Computed values

PBEsol + Landauer transport predicts that the Σ11 (110)/(-7 -7 12)[1-10] asymmetric tilt grain boundary in bcc W (remark: the same calculation in r2SCAN missed its lab check) has a resistance–area product (RA) of 1.75 fΩ m², a mean reflection coefficient for electrons arriving from the (110) grain of 60.3 %, a mean reflection coefficient for electrons arriving from the (7̄ 7̄ 12) grain of 62.2 % and a Landauer G/A of 0.3495 ×10¹⁵ S/m². r2SCAN with HSE06 band edges predicts that gold replacing zinc (AuZn) in ordered inverse spinel Zn₂SnO₄ in P4₁22, No. 91 (4c Wyckoff site, 4-fold coordinated by oxygen at 1.99 Å on average, optimal growth conditions for incorporation, gold and zinc chemical potentials of 0 and -2.18 eV relative to the pure elements) (remark: not checked against measurements) has a formation energy in the +2 charge state with the Fermi level at the valence band maximum of 1.06 eV, a formation energy in the +1 charge state with the Fermi level at the valence band maximum of 1.80 eV, a formation energy in the 0 charge state with the Fermi level at the valence band maximum of 2.95 eV, a formation energy in the -1 charge state with the Fermi level at the valence band maximum of 5.10 eV and a formation energy with the Fermi level at midgap of 2.95 eV. DFT-PBEsol gives a Mo(100) slab in Im3̄m, No. 229 (unreconstructed surface) (remark: not checked against measurements) a work function Φ of 4.0 eV. In experiments on it, the work function is 4.3 eV (bcc, (100) face, field emission). RPA@PBEsol//r2SCAN+rVV10 predicts that H₂S/chlorinated m-HfO₂(1̄11) with 2.3 terminal + 6.9 bridging Cl nm⁻² (intact molecule, surface coverage 0.76 nm^-2) (remark: not checked against measurements) has an adsorption energy, negative when adsorption is favourable of -0.19 eV. r2SCAN+rVV10 gives a surface O atom (bonded to Si, and to C of the adsorbate; 2.1 Å below the adsorbate-free surface's top heavy atom) beside reacted butanal (inserted into a surface Si-O bond) on am-SiO₂ with a surface OH concentration of 4.1 per nm² (adsorption density 0.69 nm⁻²) (remark: one small patch, and a learned potential made the glass; the surface is metastable, as it has a lower form; other products may be lower) an O–Si bond length of 1.63 Å and a substrate–adsorbate bond distance d(O–C) of 1.41 Å. CCSD(T)//PBE0-D3(BJ) gives the gas-phase reaction Sc(OEt)3 → ScH(OEt)2 + MeCHO (remark: not checked against measurements) a ΔH(298 K) of reaction of 247.7 kJ mol⁻¹. optB88-vdW//r2SCAN+rVV10 gives the reaction HfCl4 → HfCl3* + Cl* (with one of the surface's OH pulled off it and onto the Hf) on Cu₂O(100) with 5.6 bridging OH/nm² (model of native copper oxide) (1.43 nm² surface unit cell) (remark: not checked against measurements) a reaction energy from the separated reactants to the adsorbed products of -1.74 eV. scalar-relativistic r2SCAN predicts that a neutral Ba atom interacting with a neutral Hf atom in vacuum (screened-to-unscreened ratio of the internuclear potential, for the lowest state found) (remark: not checked against measurements) has a φ(r = 0.4 Å) of 0.0587, a φ(r = 0.45 Å) of 0.0455, a φ(r = 0.5 Å) of 0.0361, a φ(r = 0.6 Å) of 0.0236, a φ(r = 0.7 Å) of 0.0157 and a φ(r = 0.8 Å) of 0.0106. LC-ωPBE-D3(BJ)/SMD//B3LYP-D4 with no outer waters gives the aqueous conversion of [Cu(P2O7)(H2O)4]²⁻ (octahedral, doublet, ligand bound by 2 phosphoryl O) to [Cu(P2O7)(H2O)3]²⁻ (square pyramidal, doublet, ligand bound by 2 phosphoryl O) (balanced by liquid water; ligand, in any protonation state: pyrophosphate) (remark: not checked against measurements) a Gibbs energy change under standard-state conditions at 25 °C of 15.9 kJ mol⁻¹. DD-PBE0 on HSE06 geometries gives a hafnium vacancy (VHf) in zircon-type HfSiO₄ (charge -1, spin 1/2, about C1 symmetry, nucleus: Si with 4 O at 1.63 Å, 3.45 Å from the atom with the most spin) (remark: this charge is never the stable one; the isotropic part lacks core polarization) an isotropic HFCC of ²⁹Si of 1.07 MHz and an axial spin-dipolar term b of the ²⁹Si A-tensor (A∥ = a_iso + 2b) of -0.38 MHz. rev-vdW-DF2 predicts that the elementary step B2* → 2B* on the Ir(211) surface (remark: not checked against measurements) has a reaction energy for separately adsorbed reactants and products of -1.21 eV. r2SCAN+rVV10 predicts that a 2-atom In cluster on monolayer h-BN (lowest form found, unreacted with the surface) (remark: this method missed its lab check) has an energy gain per atom on clustering of isolated adatoms (positive if clustering is favorable) of 0.67 eV, a detachment energy of one atom to an isolated adatom of 1.35 eV and a mean adsorption energy per atom relative to free atoms (positive = exothermic) of 0.99 eV. r2SCAN+rVV10 gives a tetragonal KNbO₃(001) film (space group P4mm) between two short-circuited VO₂-terminated SrVO₃(001) electrodes (17 cation layers, KO-terminated, cubic perovskite SrVO₃ strained to match the film, abrupt interfaces, single domain) (remark: not checked against measurements) an out-of-plane strain at the film centre with respect to bulk constrained to the same in-plane lattice of -0.2 % and an average out-of-plane polar off-centering of cations relative to anions in the bulk of 0.14 Å. LDA on PBEsol geometries predicts that a random distribution of gold vacancies in AuAl in P2₁/m, No. 11 (Au-site fraction 12%, overall site fraction 6.0/100) (remark: the perfect host distorts too; a cell changed shape, which a film might not allow) has a density of states at the Fermi level of 0.25 states/(eV atom). r2SCAN-D4//PBE0-D3(BJ) predicts that the gas-phase reaction CH3Br → CH3 + Br has a bond dissociation enthalpy at 298 K of 276.4 kJ mol⁻¹. ωB97M-V//ωB97X-D3(BJ) gives gaseous HfCl3I (name: trichloroiodohafnium) (remark: not checked against measurements) a first vertical ionization energy of 10.18 eV, an adiabatic ionization energy (AIE) of 9.85 eV and an AEA of 1.34 eV. transition-state theory on rev-vdW-DF2//r2SCAN+rVV10 predicts that the reaction Si2H6(g) → Si2H5* + H* (dissociative adsorption) at the two atoms of one dimer (bare Ge and bare Ge) on unpassivated, adsorbate-free Si(001) surface, 2×1 (surface cell area 2.36 nm²) (remark: r2SCAN+rVV10 missed its lab check on barriers) has a log k (base 10, s⁻¹) referenced to the adsorbed state, T = 800 °C of 9.3 and a log k (base 10, s⁻¹) referenced to the adsorbed state, T = 1000 °C of 9.7. RPBE//r2SCAN+rVV10 gives the reaction 1/2 F2(g) → F(surface) on clean RuAl(110) surface after uptake of 1.0 F atoms/nm² (surface unit cell of 1.00 nm²) (remark: r2SCAN+rVV10 missed its lab check; r2SCAN+rVV10's magnetism here may be an artefact) an integral reaction energy at this coverage, averaged from zero coverage of -3.11 eV. r2SCAN-D4//ωB97X-D3(BJ) gives the gas-phase dissociative electron attachment e⁻ + GeMe(NH2)3 → Ge(NH2)3 + CH3⁻ (remark: not checked against measurements) a thermodynamic energy threshold E_thr at 0 K of 3.11 eV. B3LYP-D4/C-PCM gives the transition state in the aqueous oxidation of the Ge-H bond of Ge(GeH3)3-H (a cluster model of germanium) by HO2⁻ (3 further explicit waters, etchant at 1 mol/L, one-step oxidation; at this point: Ge-O forms, H-O forms, Ge-H breaks and O-O breaks) an interatomic distance r(Ge-H) for the bond to the departing group of 1.658 Å, an imag. freq. (abs. value) of 740 cm⁻¹, an incipient Ge–O bond length of 2.888 Å and a ∠(forming bond, bond to LG) of 10 degrees. r2SCAN+rVV10 predicts that Mo(CO)6 adsorbed on hydroxylated m-ZrO₂(1̄11) with 4.5 bridging OH/nm² (1.33 nm² surface unit cell) (remark: not checked against measurements) has an adsorption energy for molecular (undissociated) adsorption, negative if favorable of -0.72 eV. PBE0-D3(BJ)//ωB97X-D3(BJ) predicts that the gas-phase abstraction pathway from SnCl₂ + SiH₃ to SnCl + SiH₃Cl (remark: the same calculation in ωB97M-V missed its lab check on activation energies) has an enthalpy of activation at 298 K (doublet pathway, from separated reactants) of -44.7 kJ mol⁻¹. r2SCAN+rVV10 predicts that the etch step O3(g) → O (on 2 Ru) + O2 (on 2 Ru) (O3 breaking its O-O bond) on clean Ru(101̄0) (surface unit cell of 0.92 nm²) (remark: not checked against measurements; no saddle was found; r2SCAN+rVV10's magnetism here may be an artefact) has a forward activation energy, relative to the initial state (IS) of 0.00 eV. B2GP-PLYP-D3(BJ)//ωB97X-D3(BJ) gives the gas-phase ion-pair formation e⁻ + nPrOH → nPr⁺ (rearranged) + OH⁻ + e⁻ (parent molecule: 1-propanol) (remark: not checked against measurements) a thermodynamic energy threshold E_thr at 0 K of 9.34 eV.